We ran PBEsol+U on MgTa2O5 [Cmcm, No. 63] and found that its theoretical electronic band gap is 0.00 eV.